* amorphous In-Zn oxide (In:Zn = 1:3), metal with a share of the trapped electrons at an O vacancy (charge 0): DFT (r2SCAN) (remark: such values missed their lab check, which had only other elements; a learned potential made the glass; most sites may ionize in a larger cell; some sites include a lasting rearrangement of the glass) ¹¹⁵In C_Q magnitude (mean of 23 In sites) 208 MHz, ¹¹⁵In nuclear quadrupole coupling constant C_Q (absolute value, minimum over 23 indium sites) 109 MHz, magnitude of the ¹¹⁵In NQCC C_Q, highest of 23 In-occupied sites 295 MHz, standard deviation (1σ) of the magnitude of the ¹¹⁵In quadrupolar coupling constant C_Q over 23 In sites 51 MHz, mean magnitude of the ¹¹⁵In quadrupolar coupling constant C_Q over the 3 sites coordinated by 3 O 262 MHz, mean magnitude of the ¹¹⁵In quadrupolar coupling constant C_Q over the 15 sites coordinated by 4 O 196 MHz
* Ni3Al (Pm-3m, no. 221), S bound to the Ni vacancy, S next to 8 Ni and 4 Al, including the vacancy's formation, S taken from S2 gas, removed Ni referred to the pure element: RPBE on rescaled r2SCAN geometries (remark: not checked against measurements; run without spin, though r2SCAN would give the crystal moments) dissolution energy neglecting zero-point vibrations 0.03 eV, dissolution energy with r2SCAN zero-point correction 0.03 eV
* antipolar o-HfO2 (Pbca) with 3.12% anion-site C doping compensated by V_O on 3.12% of O sites, stress-free, Hf32C2O60 cell: r2SCAN+rVV10 effective coordination of Hf atoms 6.7, average bond length of Hf 2.135 Å, effective coordination of O atoms 3.4, average bond length of O 2.133 Å, effective coordination of C atoms 3.9, average bond length of C 2.158 Å
* the reaction Si2Cl6* → 2 SiCl3* on Si-terminated tetragonal MoSi2(112) precovered with 4.8 I per nm², 1.24 nm² cell: RPBE//rev-vdW-DF2 (remark: the barrier may be too high, as the path starts above the reactants' lowest state; the surface itself rearranges; the layer rearranges into a higher form than its reference, and a lower one may exist; the reactant is unbound in this method, so this means little) activation energy from the adsorbed reactant 5.30 eV
* substitutional N on an O site with added H near the amorphous Al2O3/amorphous InGaZnO4 interface, 6.5 Å into the amorphous InGaZnO4 from interface 1: hybrid DFT (HSE06) (remark: one site in one model; this method missed its lab check) isotropic N-14 hyperfine coupling constant of the atom with the largest spin density, charge state +1 29.1 MHz
* In–O bond cleavage in InCl2(H2O)-OIn(OH)2(H2O) (a cluster model of In2O3) by HF together with H3O⁺ in aqueous solution, 3 further explicit waters, etchant at 1 mol/L, its parts already together, a path on which the metal first binds the new group: ωB97M-V/SMD//B3LYP-D4 (remark: this method missed its lab check; the change with temperature is unreliable; the metal has fewer neighbors than in many solids, so may react far more easily than its film; the metal may hold too few waters; ωB97M-V's barriers on metals are below measured ones; forms with a further bridge, which can be much lower, were left out) overall free-energy barrier ΔG‡ (80 °C, largest climb from the reactants or any earlier minimum) 47.3 kJ/mol, common logarithm of the transition-state theory (TST) rate per bond per second with 1 molar pre-associated etchant at 80 °C 5.9
* monoclinic HfO2, Mg(i), charge +2: hybrid DFT (HSE06) minimum magnesium–oxygen separation r_min 1.89 Å, spring constant for stretching between magnesium and the closest oxygen atom 9.8 eV/Å², d(Mg–O) for the 2nd closest O atom 1.92 Å, bond-stretching force constant between magnesium and its 2nd closest oxygen atom 7.9 eV/Å², interatomic distance r(Mg–O) to the 3rd through 4th closest O atoms 2.00 Å, spring constant for stretching between magnesium and the 3rd to 4th closest oxygen atoms 4.2 eV/Å²
* GaN(10-10) (clean surface), O atom (in C5HF6O2; bonded to C, and to Ga of the surface; O-C 1.32 Å, O-surface Ga 1.87 Å) of reacted hexafluoroacetylacetone (enol) (split into C5HF6O2 (on Ga and N) and H (on N)), coverage 1.01 per nm²: r2SCAN ΔSCF on r2SCAN+rVV10 geometries (remark: not checked against measurements; other products may be lower) core-level O 1s binding-energy shift relative to O bonded to C in gaseous Hhfac -2.16 eV, initial-state part of the O 1s shift (relative to O bonded to C in gaseous Hhfac) -0.82 eV, ΔEFS, final-state contribution to the O 1s BE shift relative to O bonded to C in gaseous hfacH -1.34 eV